{"compound": "hexagonal gallium nitride", "system": "Ge atom occupying a Ga lattice site paired with a Mn atom occupying a Ga lattice site, charge +1, spin 2, about C1 symmetry, nucleus: Ga with 4 N at 1.94 to 1.97 Å, 3.18 Å from the atom with the most spin", "method": "r2SCAN on HSE06 geometries", "remark": "the isotropic part lacks core polarization; in a test radical the isotropic part was over 25% off the all-electron value", "A_iso(⁶⁹Ga) [MHz]": 21.2, "anisotropic part (A∥ − a_iso)/2 of the ⁶⁹Ga hyperfine interaction [MHz]": 1.36}